Simulation summary

r2SCAN predicts that Y2MgGeO6 in R-3 has a me* in the ab plane of 3.1 m_0 and an electron effective mass along c of 0.96 m_0.